Formula; Space group; Case; Theory; Remark; Result
MgCrO4 (magnesium chromium oxide); No. 63; electron trapped by its own lattice distortion; DFT (r2SCAN); -; "energy gain of the trapped state over the delocalized state 0.43 eV; depth of the level below the bottom of the conduction band 1.18 eV; strain energy of the distorted lattice 0.75 eV; hopping barrier 0.19 eV"
Ag2SiSe3; No. 14; electron trapped by its own lattice distortion; DFT (r2SCAN); no self-trapped carrier was found; energy gain of the trapped state over the delocalized state 0.00 eV
MoSeS; No. 164; electron trapped by its own lattice distortion; r2SCAN+rVV10; no self-trapped carrier was found; energy gain of the trapped state over the delocalized state 0.00 eV
defect-spinel Al2S3; -; self-trapped hole (STH); DFT (r2SCAN); -; "energy gain of the trapped state over the delocalized state 0.28 eV; level position above the VBM 0.96 eV; strain energy of the distorted lattice 0.68 eV"
LuBi3O6 (lutetium bismuth oxide); No. 148; electron trapped by its own lattice distortion; DFT (r2SCAN); -; "energy gain of the trapped state over the delocalized state 0.48 eV; depth of the level below the bottom of the conduction band 1.93 eV; strain energy of the distorted lattice 1.45 eV; hopping barrier 0.32 eV"
ordered MgSiAs0.5P1.5; No. 5; self-trapped hole (STH); DFT (r2SCAN); no self-trapped carrier was found; energy gain of the trapped state over the delocalized state 0.00 eV
Sr4Cu2O7 (strontium copper oxide); No. 14; self-trapped hole (STH); DFT (r2SCAN); -; "energy gain of the trapped state over the delocalized state 0.13 eV; level position above the VBM 0.49 eV; strain energy of the distorted lattice 0.36 eV; hopping barrier 0.09 eV"
C6H5K2NaO7; P-1; self-trapped electron; r2SCAN+rVV10; -; "energy gain of the trapped state over the delocalized state 1.09 eV; depth of the level below the bottom of the conduction band 3.32 eV; strain energy of the distorted lattice 2.23 eV"
C20H14O2; No. 2; self-trapped hole (STH); r2SCAN+rVV10; -; "energy gain of the trapped state over the delocalized state 0.09 eV; level position above the VBM 0.31 eV; strain energy of the distorted lattice 0.22 eV"
Cs2Pd(N3)4; No. 14; electron trapped by its own lattice distortion; DFT (r2SCAN); -; "energy gain of the trapped state over the delocalized state 0.74 eV; depth of the level below the bottom of the conduction band 1.55 eV; strain energy of the distorted lattice 0.81 eV"
RbH2PO3; P21/c; self-trapped hole; DFT (r2SCAN); -; "energy gain of the trapped state over the delocalized state 1.53 eV; level position above the VBM 3.36 eV; strain energy of the distorted lattice 1.83 eV"
NaLi3SiO4; I41/a; self-trapped electron; DFT (r2SCAN); no self-trapped carrier was found; energy gain of the trapped state over the delocalized state 0.00 eV
NaPO3; P-1; self-trapped hole; DFT (r2SCAN); -; "energy gain of the trapped state over the delocalized state 1.30 eV; level position above the VBM 2.92 eV; strain energy of the distorted lattice 1.62 eV; hopping barrier 0.56 eV"
In2O(PO4); No. 2; self-trapped hole (STH); DFT (r2SCAN); -; "energy gain of the trapped state over the delocalized state 0.92 eV; level position above the VBM 2.04 eV; strain energy of the distorted lattice 1.12 eV; hopping barrier 0.40 eV"
ordered BeTe0.6Se0.4; No. 119; electron trapped by its own lattice distortion; DFT (r2SCAN); no self-trapped carrier was found; energy gain of the trapped state over the delocalized state 0.00 eV
Ba3SrSb2O9; No. 2; electron trapped by its own lattice distortion; DFT (r2SCAN); -; "energy gain of the trapped state over the delocalized state 0.75 eV; depth of the level below the bottom of the conduction band 2.74 eV; strain energy of the distorted lattice 1.99 eV"
ordered AgIn0.5Al0.5Se2; No. 82; electron trapped by its own lattice distortion; r2SCAN+rVV10; no self-trapped carrier was found; energy gain of the trapped state over the delocalized state 0.00 eV
BiInSe3 (bismuth indium selenide); No. 160; electron trapped by its own lattice distortion; r2SCAN+rVV10; no self-trapped carrier was found; energy gain of the trapped state over the delocalized state 0.00 eV
pirquitasite (Ag2ZnSnS4); No. 82; self-trapped hole (STH); DFT (r2SCAN); no self-trapped carrier was found; energy gain of the trapped state over the delocalized state 0.00 eV
LiNb3O8 (lithium niobium oxide); No. 63; self-trapped hole (STH); DFT (r2SCAN); -; "energy gain of the trapped state over the delocalized state 0.77 eV; level position above the VBM 2.00 eV; strain energy of the distorted lattice 1.23 eV; hopping barrier 0.24 eV"
Ba2SrSeO6; No. 225; electron trapped by its own lattice distortion; DFT (r2SCAN); -; "energy gain of the trapped state over the delocalized state 0.89 eV; depth of the level below the bottom of the conduction band 2.35 eV; strain energy of the distorted lattice 1.46 eV"
BaAgSF; No. 129; electron trapped by its own lattice distortion; DFT (r2SCAN); no self-trapped carrier was found; energy gain of the trapped state over the delocalized state 0.00 eV
AgInTeSe; Cc; self-trapped electron; r2SCAN+rVV10; no self-trapped carrier was found; energy gain of the trapped state over the delocalized state 0.00 eV
MoO3; Pna21; self-trapped hole; DFT (r2SCAN); -; "energy gain of the trapped state over the delocalized state 0.35 eV; level position above the VBM 1.15 eV; strain energy of the distorted lattice 0.80 eV; hopping barrier 0.05 eV"